Simulation summary

PBEsol predicts that calcium pentafluoroaluminate (space group Immm) (same cell size and shape as CaCoF₅) (remark: doubtful) has a harmonic mean of the directional hole effective masses of 7.153 m_e.